DFT results

- W2Ru4IrPt (space group P1): DFT-r2SCAN ΔH_f -0.25 eV/atom
- MgCd2Zn4Te7 (space group R3m), +0.75% biaxial strain in the (0001) plane: MACE-MPA-0 (machine-learned potential) mean atomic volume 32.8 Å^3/atom
- ZrCo7 (space group Fm-3m), using the ZrIr7 cell parameters: OFR2 DOS near E_F (about ±0.2 eV) 0.634 states/eV per atom, near-E_F spin polarization -60.44 %, highest spin moment of any atom 1.999 μB
- Na2CaSiSe4 (space group I-42m): DFT-r2SCAN directionally averaged hole effective mass (harmonic mean) 0.888 m_0